DFT results

Crystal & Symmetry & System & Theory & Remark & Result \\
\hline
monoclinic LaY$_2$Al$_3$O$_9$ & Cm & - & mBJ & doubtful & reciprocal of the direction-averaged inverse hole effective mass 5.927 m_e \\
orthorhombic MgAg$_2$GeSe$_4$ & Aem2 & - & MACE-MPA-0 (machine-learned potential) & - & E$_f$ -0.39 eV/atom \\
HgZnO2 & R-3m & -1.6% biaxial strain in the (10-10) plane & SCAN & doubtful: a label or description may not fit the structure that was computed & reciprocal of the direction-averaged inverse hole effective mass 1.156 m_e \\
hexagonal CeRhIn & P-62m & -1.5% biaxial strain in the (0001) plane & DFT-r2SCAN & - & ε$_{zz}$ (z normal to the (0001) plane) 2.223 % \\
monoclinic Mo$_6$MnFeAl$_4$C$_4$ & Cm & +2.4% uniaxial strain along [010] & DFT-PBEsol & - & maximum first-shell bond length around manganese 1.952 Å; average Poisson strain -0.626 % \\
HgPbSe2 & P-4m2 & - & PBE0 & - & cell volume per atom 34.6 A^3/atom \\
Sr2ZrPbO6 & I4/m & - & DFT-HSE06 & - & calculated minimum direct band gap 3.973 eV \\
monoclinic C$_4$H$_8$N$_2$S$_2$ & C2/c & - & r²SCAN+D3(BJ) & doubtful & reciprocal of the direction-averaged inverse hole effective mass 4.847 m_e \\